First-principles data

| Compound | Symmetry | System | Theory | Remark | Result |
|---|---|---|---|---|---|
| Hg2BeTe3 | Cmc21 | Na on Hg's site | a hydrogen-like model (on r2SCAN+rVV10's band mass) | a hydrogen-like estimate | depth of the defect's deepest level from the nearer band edge 0.02 eV; dopant acceptor level above the VBM 0.02 eV |
| SnScTe$_3$ | P2$_1$/m, #11 | - | r2SCAN | - | shear modulus G 10 GPa; modulus of elasticity 26 GPa |
| spinel Ga$_2$ZnO$_4$ | Fd-3m, #227 | (100) surface | r2SCAN+rVV10 | - | ionisation energy 6.35 eV |
| GaNbSi | Fdd2, #43 | - | r2SCAN | - | formation enthalpy -0.39 eV per atom |
| carlfriesite (CaTe$_3$O$_8$) | - | - | r2SCAN | - | STH level depth 1.27 eV; stabilisation energy of the self-trapped hole relative to the delocalised hole 0.412 eV |
| Mg8Al16Ge8PN31 | Cm | - | r2SCANh | - | total magnetic moment per atom 0.00 μB/atom |
| Al$_2$ZnMo | I4/mmm, #139 | - | r2SCAN | - | minimum plasma energy ħω_p over all directions 2.02 eV; ħω_p (largest principal component) 2.07 eV; a-axis plasma energy ħω_p 2.07 eV; b-axis plasma energy ħω_p 2.07 eV; intraband plasma frequency for c-axis polarisation 2.02 eV; √⟨v_F²⟩ 5.82 10⁵ m/s |
| Al$_3$Ru$_2$Ni | Cmmm, #65 | (131) surface, spin-paired calculation | r2SCAN | - | work function φ 4.72 eV |
| TlCaBr3 | Cmcm | - | r2SCAN+rVV10 | - | shear modulus G 11 GPa; modulus of elasticity 29 GPa |
| BeB$_2$C$_2$ | Pmmn, #59 | - | r2SCAN | - | density 2.33 g/cm³; E$_{compound}$ − E$_{competing}$ phases 12 meV per atom; energy of cohesion 6.43 eV per atom |
| Cu16Cd7CoSn8Te16S16 | Fmm2 | - | r2SCAN+rVV10 | - | shear modulus G 22 GPa; modulus of elasticity 58 GPa |
| CdCu$_2$GeSeS$_3$ | Cm, #8 | - | an optimally tuned hybrid (PBE-based, with a spin-orbit correction) | - | theoretical difference between the minimum direct gap and the fundamental gap with the optimally tuned hybrid functional 0.00 eV |